Simulation summary

methylated amorphous SiO2 (a model of SiOCH), with 2.8 Si-CH3 and 1.4 OH per nm², carrying the product of O-H* + Ru(EtCp)2 → O-Ru(EtCp)* + EtCpH, reaction Ru(EtCp)* + H2 → RuH* + EtCpH, 10 Pa gas pressure, 1.45 nm² cell | transition-state theory on rev-vdW-DF2//r2SCAN+rVV10 (remark: not checked against measurements; a lower path may exist; a spin crossing wasn't calculated; one patch of a glass that a learned potential made; the precursor's own reaction is doubtful; the product can fall back, so it assumes a further step that takes 1 s; the slab may have a lower form) | log10(net TOF / s⁻¹) at 150 °C, without competing reactions: -26.9 | log10(net TOF / s⁻¹) at 250 °C, without competing reactions: -23.7 | log10(net TOF / s⁻¹) at 350 °C, without competing reactions: -19.4 | log10(net TOF / s⁻¹) at 450 °C, without competing reactions: -15.5